DFT results

crystal & case & method & nearest-neighbor F-N distance (charge state +1) [angstrom] & nearest-neighbor F-Si distance (charge state -1) [angstrom] \\
\hline
sinoite (disilicon dinitride oxide) & F interstitial defect & DD-RSH-CAM & 1.41 & 1.69 \\